Simulation summary

r2SCAN shifted to the HSE06 gap gives Tl2NiPt3Se6 (P-3m1) a refractive index at long wavelengths of 5.18, an electronic permittivity of 26.8, a refractive index at 589 nm of 3.95, a birefringence at long wavelengths of 0.593, a birefringence at 589 nm of 0.057 and an onset of direct absorption at 1 per μm of 0.40 eV.
r2SCAN predicts that Cu2Ge (I4/mmm) has a unscreened plasma energy of free electrons of 8.41 eV, a least unscreened plasma energy over polarisations of 6.93 eV, a plasmonic quality −ε1/ε2 at 633 nm of 0.66, a sunlight absorbed by an opaque piece of 27 %, a daylight through a 10 nm film of 27 % and a mean interband ε2 from 800 to 2500 nm of 26.
r2SCAN shifted to the HSE06 gap gives KCaHF2 (P4/mmm) an onset of direct absorption at 1 per μm of 6.16 eV, a calculated onset above band gap of 0.50 eV, an onset of direct absorption at 10 per μm of 6.44 eV, a direct absorption at 589 nm of 0.00 per μm and an efficiency of an ideal solar cell 0.5 μm thick by direct absorption of 0.0 %.
r2SCAN predicts that Li2TiN2 (P-3m1) has a calculated band gap of 1.18 eV.